DFT results

crystal; symmetry; system; method; remark; energy relative to the I4/mmm order [meV/atom]
NiAu2; Cmcm; -; SCAN; -; 34.55
Pb2CdSnTe4; Cccm; -; BEEF-vdW; doubtful: it includes the strain energy of another functional's geometry; -8.813
Pd-Cu-Ga compound Pd4Cu3Ga; Cmmm, orthorhombic; Cmmm atomic arrangement with 42% mixed pairs; rMS-RPBEl; doubtful: it includes the strain energy of another functional's geometry; 5.133
tin cadmium sulfide (Sn2CdS3); I4/mmm, tetragonal; I4mm ordering; HSE06; doubtful: it includes the strain energy of another functional's geometry; -0.010
lanthanum bismuth telluride (La4Bi3Te); P2/c, monoclinic; -; r²SCAN+SOC; doubtful: it includes the strain energy of another functional's geometry; 1.271
Au-Cu compound Au2Cu; Fmmm, orthorhombic; I4mm ordering; optB88-vdW; doubtful: it includes the strain energy of another functional's geometry; -0.219
Ti-Cu-Ni compound Ti5CuNi2; P4/mmm, tetragonal; -; BEEF-vdW; doubtful: it includes the strain energy of another functional's geometry; -1.205
MnFe5Ni2; P4/mmm; -; SOGGA; doubtful: it includes the strain energy of another functional's geometry; 15.43
MoRu4Al3; Cmmm; Cmmm order with 33% unlike pairs; SCAN+rVV10; doubtful: it includes the strain energy of another functional's geometry; 16.19
In4SiS3; Cmmm; -; LDA; doubtful: it includes the strain energy of another functional's geometry; 27.91
Pt-Ag compound Pt2Ag; Cmmm, orthorhombic; -; r2SCAN; doubtful; 17.95
Rh-Zn-Pd-Bi compound Rh2ZnPdBi8; Pmmm, orthorhombic; -; PET-OMAD-S (machine-learned potential); -; 2.105
Yb4SiSe3; P2/c, monoclinic; -; HSE12s; doubtful: it includes the strain energy of another functional's geometry; -24.51